{"formula": "SiO2 film on the Si(001) substrate in model 3", "case": "Si atom (bonded to 1 O at 1.64 Å and 3 Si at 2.30 to 2.37 Å; bonded to the added O; 0.8 Å into the Si from the interface) at a Si dangling bond (backed by three Si, a centre of the Pb family) with added OH (charge 0; 0.3 Å into the Si from the interface) in a stack", "xc": "HSE06 ΔSCF", "remark": "atoms' shifts narrowly missed their lab check; one small model of the interface; includes a wider rearrangement of the stack; atoms move off their sites; the frozen core made Si's shifts 12% too large in test molecules", "core-level Si 2p binding-energy shift (relative to the same atom without the defect) [eV]": 0.55}
{"formula": "Si", "case": "pair made of a hydrogen interstitial defect and antimony at a substitutional site, charge 0, atom: Si with 3 Si at 2.34 to 2.35 Å and 1 Sb at 2.56 Å, 2.6 Å from the defect", "xc": "HSE06 ΔSCF on r²SCAN geometries", "remark": "such values missed their lab check; one k-point can split like atoms by about 0.3 eV; the frozen core may make Si's shifts 10 to 20% too large", "core-level Si 2p binding-energy shift (relative to the perfect crystal) [eV]": 0.15}
{"formula": "SiO2 on the polar faces of 4H-SiC (model 2)", "case": "Si atom (bonded to 3 C at 1.98 to 2.00 Å; 0.0 Å from the defect's centre; 0.5 Å into the 4H-SiC from the interface at the Si face (0001) of 4H-SiC) at a Si dangling bond (backed by three C) (charge -1; 0.5 Å into the 4H-SiC from the interface at the Si face (0001) of 4H-SiC) in a stack", "xc": "HSE06 ΔSCF", "remark": "atoms' shifts narrowly missed their lab check; one small model of the interface; the frozen core made Si's shifts 12% too large in test molecules", "core-level Si 2p binding-energy shift (relative to the mean line inside the 4H-SiC without the defect) [eV]": -2.26}
{"formula": "β-N4Si3", "case": "silicon antisite on the nitrogen site, charge +1, on the N site with 3 Si at 1.73 Å, atom: Si with 1 N at 1.94 Å and 3 Si at 2.18 Å, part of the defect", "xc": "PBEsol ΔSCF on r²SCAN geometries", "remark": "such values missed their lab check; the frozen core may make Si's shifts 10 to 20% too large", "core-level Si 2p binding-energy shift (relative to the perfect crystal) [eV]": -2.19}